Calculated properties

MoSn4S10 (C2/m); rVV10; total magnetic moment per atom: 0.05 μB per atom
Au3Ag2In3 (C2/m), Mg-for-In substitution (Mg(In)) (next to 4 Ag and 6 Au), 1 out of 9; r2SCAN; DOS near E_F (about ±0.4 eV): 0.283 states/eV per atom
Nb8Ni (I4/mmm), (110) face, 20.3 Å slab; HSEsol; theoretical bandgap: 0.00 eV
ScNi6P4 (P-6m2); PBEsol+DMFT; largest persistent d-electron local moment in the paramagnet: 0.043 μB; maximum equal-time d-shell moment: 1.004 μB